Formula; Symmetry; Case; Theory; Remark; Result
MoSi2; I4/mmm; free-standing (101) nanofilm (thickness 0.59 nm), slab of 6 atomic layers cleaved to leave Si 0.99 Å above the underlying Mo plane on each face, upper face carrying an ordered array of 7.4 O adatoms per nm²; PBEsol on rescaled r2SCAN geometries; -; density of states at the Fermi energy per conductor atom 0.802 states/(eV atom)
AlRu; Pm-3m; randomly distributed Ru vacancies, 12% of Ru sites, equivalent to 6.1 per 100 total lattice sites; GGA-PBEsol; -; g(EF), electronic density of states per atom at the Fermi level 0.76 states/(eV atom)
WSi2; I4/mmm; B randomly substituted for Si, 5% of Si sites, equivalent to 3.2 per 100 total lattice sites; LDA on PBEsol geometries; -; g(EF), electronic density of states per atom at the Fermi level 0.17 states/(eV atom)
CoSi; P213; free-standing 0.62 nm thick (110) film, 12 atomic layers, both faces Si-terminated and cut 0.58 Å above the next Co/Si layer; PBEsol on rescaled r2SCAN geometries; functionals differ widely on its moments; g(EF), electronic density of states per atom at the Fermi level 0.754 states/(eV atom)
TiC; Fm-3m; Si randomly substituted for Ti, 6% of Ti sites, equivalent to 2.9 per 100 total lattice sites; LDA on PBEsol geometries; -; g(EF), electronic density of states per atom at the Fermi level 0.14 states/(eV atom)
a-Ir20Si80; -; rapidly cooled from the liquid state; r2SCAN on PBEsol geometries; "not fully relaxed; a learned potential made the glass"; electronic DOS N(εF) per atom 0.23 states/(eV atom)
Ir; Fm-3m; free-standing wire, 0.63 nm across and running along [110],, 6-atom repeat unit; RPBE on rescaled r2SCAN geometries; "the relaxation wasn't fully converged; functionals differ widely on its moments"; g(EF), electronic density of states per atom at the Fermi level 1.46 states/(eV atom)
Cu; Fm-3m; free-standing wire, 0.85 nm across and running along [111],, 31-atom repeat unit; r²SCAN; -; g(EF), electronic density of states per atom at the Fermi level 0.457 states/(eV atom)
CoSi2; Fm-3m; free-standing (111) nanofilm (thickness 3.07 nm), slab of 30 atomic layers cleaved to leave Si 0.77 Å above the underlying Co plane on each face, upper face carrying an ordered array of 8.2 F adatoms per nm²; r²SCAN; -; density of states at the Fermi energy per conductor atom 0.355 states/(eV atom)
Ni2Si; Pnma; free-standing 0.64 nm diameter [001] nanowire, 21 atoms per repeat, as Ni14Si7; PBEsol on rescaled r2SCAN geometries; -; g(EF), electronic density of states per atom at the Fermi level 0.520 states/(eV atom)
NbSi2; P6_222; Nb randomly substituted for Si, 5% of Si sites, equivalent to 3.2 per 100 total lattice sites; GGA-PBEsol; -; g(EF), electronic density of states per atom at the Fermi level 0.41 states/(eV atom)
W2N; I4_1/amd; O randomly substituted for N, 19% of N sites, equivalent to 6.2 per 100 total lattice sites; LDA on PBEsol geometries; -; g(EF), electronic density of states per atom at the Fermi level 0.58 states/(eV atom)
a-Mo80P20; -; rapidly cooled from the liquid state; GGA-PBEsol; a learned potential made the glass; electronic DOS N(εF) per atom 0.75 states/(eV atom)
NiSi2; Fm-3m; C atoms dispersed at random in the lattice interstices, defect-to-lattice-site ratio 5.8:100; LDA on PBEsol geometries; "many defects may have changed form on relaxing; not fully relaxed"; g(EF), electronic density of states per atom at the Fermi level 0.27 states/(eV atom)
TaN; P-6m2; randomly placed Al atoms on Ta sites, 11.8 per 100 lattice sites, or 24% of the Ta sites; LDA on PBEsol geometries; -; g(EF), electronic density of states per atom at the Fermi level 0.29 states/(eV atom)
W; Im-3m; free-standing wire, 1.28 nm across and running along [110],, 36-atom repeat unit; RPBE on rescaled r2SCAN geometries; -; g(EF), electronic density of states per atom at the Fermi level 0.868 states/(eV atom)